[HSE06, as a correction to r2SCAN+rVV10] scandium oxyhydroxide (ScO(OH)) (space group R-3m), (0001) surface plane: ionisation energy (IE) of the most stable crystal face calculated with HSE06 = 5.00 eV, EA (HSE06) = -1.13 eV
[HSE06, as a correction to r2SCAN+rVV10] Sc2ON2H2 (space group P-3m1), (0001) surface plane: ionisation energy (IE) of the most stable crystal face calculated with HSE06 = 5.51 eV, EA (HSE06) = 1.39 eV
[HSE06, as a correction to r2SCAN+rVV10] Hf2ReN5 (hafnium rhenium nitride) (space group Pnnm), (1 0 1) surface plane (remark: a learned potential puts a cut that couldn't be used 0.25 J/m² lower): ionisation energy (IE) of the most stable crystal face calculated with HSE06 = 6.71 eV, EA (HSE06) = 3.90 eV
[HSE06, as a correction to r2SCAN+rVV10] Bi2GeS4 (space group R-3m), (0001) surface plane: ionisation energy (IE) of the most stable crystal face calculated with HSE06 = 6.09 eV, EA (HSE06) = 5.05 eV
[HSE06, as a correction to r2SCAN+rVV10] HgZn2S3 (space group Cmc21), (110) surface: ionisation energy (IE) of the most stable crystal face calculated with HSE06 = 6.45 eV, EA (HSE06) = 4.16 eV
[HSE06, as a correction to r2SCAN+rVV10] Mg2ZnTe3 (space group Cc), (010) surface: ionisation energy (IE) of the most stable crystal face calculated with HSE06 = 6.16 eV, EA (HSE06) = 3.23 eV
[HSE06, as a correction to r2SCAN] Lu(NH2)3 (space group R-3c), (01-18) surface: ionisation energy (IE) of the most stable crystal face calculated with HSE06 = 6.14 eV, EA (HSE06) = 1.32 eV
[HSE06, as a correction to r2SCAN] CsYTa2O7 (cesium yttrium tantalum oxide) (space group Pmc21), (1 0 0) surface plane: ionisation energy (IE) of the most stable crystal face calculated with HSE06 = 5.27 eV, EA (HSE06) = 0.39 eV
[HSE06, as a correction to r2SCAN] La2Se3 (space group R-3c), (01-12) surface: ionisation energy (IE) of the most stable crystal face calculated with HSE06 = 5.77 eV, EA (HSE06) = 2.64 eV
[HSE06, as a correction to r2SCAN+rVV10] RbLi2Bi3Te3S3 (space group C2/m), (0 0 1) surface plane: ionisation energy (IE) of the most stable crystal face calculated with HSE06 = 2.32 eV, EA (HSE06) = 0.48 eV
[HSE06, as a correction to r2SCAN+rVV10] La6Si2O3N6 (space group P-1), (0 1 0) surface plane (remark: about 0.6 eV less on a face of like energy): ionisation energy (IE) of the most stable crystal face calculated with HSE06 = 2.88 eV, EA (HSE06) = 1.98 eV
[HSE06, as a correction to r2SCAN+rVV10] Y2Sc2O4(OH)2Se (space group R-3m), (0001) surface: ionisation energy (IE) of the most stable crystal face calculated with HSE06 = 1.62 eV, EA (HSE06) = -0.92 eV
[HSE06, as a correction to r2SCAN+rVV10] Th2FeNiSb2 (thorium iron nickel antimonide) (space group I-42d), (1 1 0) surface plane: ionisation energy (IE) of the most stable crystal face calculated with HSE06 = 3.64 eV, EA (HSE06) = 2.81 eV
[HSE06, as a correction to r2SCAN+rVV10] Ac2MgSiN4 (space group I-4), (130) surface (remark: a learned potential puts a cut that couldn't be used 0.29 J/m² lower; the crystal distorts in a learned potential): ionisation energy (IE) of the most stable crystal face calculated with HSE06 = 2.26 eV, EA (HSE06) = -0.75 eV
[HSE06, as a correction to r2SCAN+rVV10] HfRe2N6 (hafnium rhenium nitride) (space group C2/m), (0 0 1) surface plane: ionisation energy (IE) of the most stable crystal face calculated with HSE06 = 6.85 eV, EA (HSE06) = 5.54 eV
[HSE06, as a correction to r2SCAN+rVV10] TlIn3P4S16 (space group P-4), (1 1 0) surface plane (remark: about 0.3 eV less on a face of like energy): ionisation energy (IE) of the most stable crystal face calculated with HSE06 = 7.18 eV, EA (HSE06) = 4.63 eV
[HSE06, as a correction to r2SCAN+rVV10] TlIn2GaO4(OH)4 (space group P21), (0 0 1) surface plane: ionisation energy (IE) of the most stable crystal face calculated with HSE06 = 7.97 eV, EA (HSE06) = 5.03 eV
[HSE06, as a correction to r2SCAN+rVV10] Y2Sc2C3 (space group I213), (100) surface: ionisation energy (IE) of the most stable crystal face calculated with HSE06 = 2.95 eV, EA (HSE06) = 1.77 eV
[HSE06, as a correction to r2SCAN+rVV10] Hg2CdSe2S (space group Cmc21), (1 0 0) surface plane: ionisation energy (IE) of the most stable crystal face calculated with HSE06 = 5.95 eV, EA (HSE06) = 5.28 eV
[HSE06, as a correction to r2SCAN+rVV10] Mg4W3Mo2N10H2 (space group P63/mmc), (0001) surface plane: ionisation energy (IE) of the most stable crystal face calculated with HSE06 = 1.53 eV, EA (HSE06) = 0.64 eV
[HSE06, as a correction to r2SCAN+rVV10] Y2HgSe2S2 (space group P-3m1), (01-11) surface plane (remark: about 0.6 eV more on a face of like energy): ionisation energy (IE) of the most stable crystal face calculated with HSE06 = 6.23 eV, EA (HSE06) = 3.56 eV
[HSE06, as a correction to r2SCAN+rVV10] Hg2InGa2AlS8 (space group C2), (1 0 -1) surface plane: ionisation energy (IE) of the most stable crystal face calculated with HSE06 = 7.44 eV, EA (HSE06) = 4.70 eV
[HSE06, as a correction to r2SCAN] KLiO (potassium lithium oxide) (space group Cmce), (1 0 0) surface plane: ionisation energy (IE) of the most stable crystal face calculated with HSE06 = 2.37 eV, EA (HSE06) = -1.63 eV
[HSE06, as a correction to r2SCAN] BaTe3O9 (space group P21/m), (101) surface: ionisation energy (IE) of the most stable crystal face calculated with HSE06 = 5.61 eV, EA (HSE06) = 2.25 eV
[HSE06, as a correction to r2SCAN+rVV10] Mg3W2Mo2N8H2 (space group P-3m1), (0001) surface: ionisation energy (IE) of the most stable crystal face calculated with HSE06 = 1.59 eV, EA (HSE06) = 0.65 eV
[HSE06, as a correction to r2SCAN+rVV10] mercury thiogallate (HgGa2S4) (space group I-4), (1 0 0) surface plane (remark: about 0.4 eV less on a face of like energy): ionisation energy (IE) of the most stable crystal face calculated with HSE06 = 7.44 eV, EA (HSE06) = 4.65 eV
[HSE06, as a correction to r2SCAN+rVV10] Sr4Te3Cl2 (space group P-3m1), (0001) surface plane: ionisation energy (IE) of the most stable crystal face calculated with HSE06 = 5.58 eV, EA (HSE06) = 2.77 eV
[HSE06, as a correction to r2SCAN+rVV10] Ag2HgSiTeSe3 (space group Cm), (221) surface (remark: about 0.4 eV more on a face of like energy; a learned potential puts a cut that couldn't be used 0.08 J/m² lower): ionisation energy (IE) of the most stable crystal face calculated with HSE06 = 5.74 eV, EA (HSE06) = 4.93 eV
[HSE06, as a correction to r2SCAN+rVV10] WMo3Se8 (tungsten molybdenum selenide) (space group P-6m2), (0001) surface plane: ionisation energy (IE) of the most stable crystal face calculated with HSE06 = 5.11 eV, EA (HSE06) = 3.99 eV
[HSE06, as a correction to r2SCAN] CsSc3Nb2W2O16 (space group P2/c), (100) surface: ionisation energy (IE) of the most stable crystal face calculated with HSE06 = 4.17 eV, EA (HSE06) = -0.73 eV
[HSE06, as a correction to r2SCAN+rVV10] Rb2Sr8Te9 (rubidium strontium telluride) (space group R-3m), (0001) surface plane: ionisation energy (IE) of the most stable crystal face calculated with HSE06 = 1.18 eV, EA (HSE06) = -1.14 eV
[HSE06, as a correction to r2SCAN+rVV10] KBa2AsO (space group Pnma), (121) surface (remark: about 0.3 eV less on a face of like energy): ionisation energy (IE) of the most stable crystal face calculated with HSE06 = 2.05 eV, EA (HSE06) = 0.67 eV